First-principles data

[rev-vdW-DF2] MoO(C6H6)(ads) on Mo(111) (remark: this method missed its lab check): formation energy taking Mo(s), CH4(g), H2O(g) and H2(g) as the reference states = 2.81 eV
[RPBE//rev-vdW-DF2] RuCl2(CO)(ads) on Ru(0001) (remark: the same calculation in rev-vdW-DF2 missed its lab check; some starts fell apart, so it may be short-lived): ΔEf (vs. Ru(s), CH4(g), H2O(g), HCl(g), H2(g)) = 0.87 eV